DFT results

We ran hybrid DFT (HSE06) on Sr2PdCuN in P4/mmm and found that its C44 is 23.73 GPa, its ν (Hill average) is 0.261, its longitudinal sound speed in the polycrystalline material is 4.463 km s⁻¹, its transverse acoustic velocity vT in polycrystalline form is 2.538 km s⁻¹ and its elastic Debye temperature θD is 304.4 K. We ran SevenNet-l3i5 (machine-learned potential) on YZnSi in I41md and found that its C44 is 38.67 GPa, its ν (Hill average) is 0.300, its longitudinal sound speed in the polycrystalline material is 5.198 km s⁻¹, its transverse acoustic velocity vT in polycrystalline form is 2.776 km s⁻¹ and its elastic Debye temperature θD is 340.7 K. When ZrPd₃ in I4/mmm, No. 139 is calculated with PET-OMAD-S (machine-learned potential), the C44 is 93.11 GPa, the ν (Hill average) is 0.316, the longitudinal sound speed in the polycrystalline material is 4.987 km s⁻¹, the transverse acoustic velocity vT in polycrystalline form is 2.589 km s⁻¹ and the elastic Debye temperature θD is 344.2 K. When CoAl₃ in P6₃/mmc, No. 194 is calculated with PET-OMat-S (machine-learned potential), the C44 is 56.28 GPa, the ν (Hill average) is 0.309, the longitudinal sound speed in the polycrystalline material is 6.919 km s⁻¹, the transverse acoustic velocity vT in polycrystalline form is 3.637 km s⁻¹ and the elastic Debye temperature θD is 500.7 K. We ran PET-OMat-S (machine-learned potential) on ScRuCoP2 in I-4m2 and found that its C44 is 72.22 GPa, its ν (Hill average) is 0.296, its longitudinal sound speed in the polycrystalline material is 6.728 km s⁻¹, its transverse acoustic velocity vT in polycrystalline form is 3.622 km s⁻¹ and its elastic Debye temperature θD is 501.3 K. We ran SevenNet-l3i5 (machine-learned potential) on Zn5S4Se in R3m and found that its C44 is 24.17 GPa, its ν (Hill average) is 0.319, its longitudinal sound speed in the polycrystalline material is 4.974 km s⁻¹, its transverse acoustic velocity vT in polycrystalline form is 2.565 km s⁻¹ and its elastic Debye temperature θD is 310.4 K. We ran PET-OMAD-S (machine-learned potential) on HfNb₂Mo in P4/mmm, No. 123 and found that its C44 is 36.64 GPa, its ν (Hill average) is 0.362, its longitudinal sound speed in the polycrystalline material is 4.309 km s⁻¹, its transverse acoustic velocity vT in polycrystalline form is 2.004 km s⁻¹ and its elastic Debye temperature θD is 257.4 K. We ran PET-OMAD-S (machine-learned potential) on W2IrRu in P4/mmm and found that its C44 is 175.5 GPa, its ν (Hill average) is 0.306, its longitudinal sound speed in the polycrystalline material is 5.240 km s⁻¹, its transverse acoustic velocity vT in polycrystalline form is 2.771 km s⁻¹ and its elastic Debye temperature θD is 377.1 K.